Ba3CaSe4 (space group P4/mmm) by PET-OMat-S (machine-learned potential) → shear modulus (Hill average) 22.04 GPa, Young's modulus (Hill average) 55.14 GPa, elastic constant C11 64.34 GPa, elastic constant C12 31.98 GPa, elastic constant C13 14.05 GPa, elastic constant C33 82.86 GPa
B5N4As (space group I-4) by PET-MAD-S 1.6+D3(BJ) (machine-learned potential) → shear modulus (Hill average) 276.4 GPa, Young's modulus (Hill average) 623.1 GPa, elastic constant C11 619.7 GPa, elastic constant C12 81.10 GPa, elastic constant C13 132.3 GPa, elastic constant C33 576.8 GPa
SrPtO3 (space group P6322) by SevenNet-0 (machine-learned potential) → shear modulus (Hill average) 29.31 GPa, Young's modulus (Hill average) 78.86 GPa, elastic constant C11 108.3 GPa, elastic constant C12 68.41 GPa, elastic constant C13 60.06 GPa, elastic constant C33 186.4 GPa
trigonal ZrNiAgAl (space group P-3m1) by EAM (force field) → shear modulus (Hill average) 10.50 GPa, Young's modulus (Hill average) 30.33 GPa, elastic constant C11 98.85 GPa, elastic constant C12 95.48 GPa, elastic constant C13 70.75 GPa, elastic constant C33 153.2 GPa
rhombohedral CaMg2WO6 (space group R3) by PBEsol → shear modulus (Hill average) 63.79 GPa, Young's modulus (Hill average) 164.3 GPa, elastic constant C11 234.6 GPa, elastic constant C12 101.6 GPa, elastic constant C13 71.45 GPa, elastic constant C33 211.5 GPa
PoAlGaTe4 (space group I-4) by PBEsol → shear modulus (Hill average) 18.88 GPa, Young's modulus (Hill average) 43.92 GPa, elastic constant C11 47.11 GPa, elastic constant C12 1.23 GPa, elastic constant C13 9.77 GPa
L12 Cu3Al (space group Pm-3m) by PET-OMAD-S (machine-learned potential) → shear modulus (Hill average) 51.24 GPa, Young's modulus (Hill average) 136.6 GPa, elastic constant C11 164.5 GPa, elastic constant C12 122.6 GPa, elastic constant C44 91.79 GPa, Poisson's ratio (Hill average) 0.333; vs measured: Cu3Al (bcc, Im-3m): Young's modulus = 81.4 GPa (polycrystal, 873 K)
tetragonal Ga2SiSe (space group I-42d) by PET-OMAD-S+D3(BJ) (machine-learned potential) → shear modulus (Hill average) 33.13 GPa, Young's modulus (Hill average) 84.87 GPa, elastic constant C11 92.71 GPa, elastic constant C12 51.60 GPa, elastic constant C13 48.57 GPa, elastic constant C33 98.11 GPa